Crystal & Space group & Theory & Mean atomic volume [Å³ per atom] \\
\hline
Ag2PbTiS2Se2 & C2 & PET-MAD-S 1.6 (machine-learned potential) & 25 \\